[PET-OMat-S+D3(BJ) (machine-learned potential)] BaBi₂HgSr (Cmc2₁): formation energy = -0.71 eV per atom
[r²SCAN] B₄HfTa (P6/mmm): formation energy = -0.88 eV per atom
[GGA-PBEsol] Ce₄N₂Se₃ (C2/c): formation energy = -1.72 eV per atom
[HSE] Cu₃Ga₂Mg (P6₃/mmc) (remark: doubtful: it includes the strain energy of another functional's geometry): formation energy = -0.14 eV per atom
[MACE-MPA-0 (machine-learned potential)] Hf2V2SiGe (Cmcm): formation energy = -0.65 eV per atom
[r²SCAN] HgO₂Rb₂ (I4/mmm): formation energy = -1.16 eV per atom
[PET-OMAD-S (machine-learned potential)] MoNbS₆V (Cm), two-dimensional crystal, 1-layer-thick film (remark: doubtful: it includes the strain energy of another functional's geometry): formation energy = -1.01 eV per atom
[r²SCAN] ordered CdTe₀.₁₂₅Se₀.₅S₀.₃₇₅ (Cm): formation energy = -0.73 eV per atom
[WC] Ca₃Ga₃Ge₂Pd (P6̄2m) (remark: doubtful: it includes the strain energy of another functional's geometry): formation energy = -0.67 eV per atom
[GGA-PBEsol] Al₂Sn₄Sr₃ (C2/m): formation energy = -0.51 eV per atom
[GGA-PBEsol] ordered Mg₀.₅Hg₀.₂₅Zn₀.₂₅S (R3m): formation energy = -0.95 eV per atom
[vdW-DF2] F₃Na (R3̄m): formation energy = -1.68 eV per atom
[LDA] MnSiTa₄ (P4/mcc) (remark: doubtful: it includes the strain energy of another functional's geometry): formation energy = -0.28 eV per atom
[GGA-PBEsol] CdPbSe₄Zn₂ (I4̄): formation energy = -0.50 eV per atom
[r²SCAN] Al₂GaN₃ (I4̄m2): formation energy = -1.29 eV per atom
[PET-OMAD-S (machine-learned potential)] orthorhombic BaCu₂Se₂: formation energy = -0.90 eV per atom
[r²SCAN] La₂SbTe₃ (P4/nmm): formation energy = -1.55 eV per atom
[HSE] MnAg7AuCu2 (Cm) (remark: doubtful: it includes the strain energy of another functional's geometry): formation energy = 0.02 eV per atom
[r2SCAN+SOC] Pd₄RuSc₅ (P4/mmm) (remark: doubtful: it includes the strain energy of another functional's geometry): formation energy = -0.90 eV per atom
[r²SCAN] calcium zinc oxysulfide (P6₃mc): formation energy = -2.10 eV per atom
[r2SCAN+D3(BJ)] SeTaTe (P3m1), two-dimensional crystal, 1-layer-thick film: formation energy = -0.52 eV per atom
[MACE-MPA-0 (machine-learned potential)] Ca3Zn2Si4 (C2/m): formation energy = -0.44 eV per atom
[HSE] Ca2Pd4InSn (P-3m1) (remark: doubtful: it includes the strain energy of another functional's geometry): formation energy = -0.84 eV per atom
[HSE] KRbSn2S2O (C2/m): formation energy = -0.99 eV per atom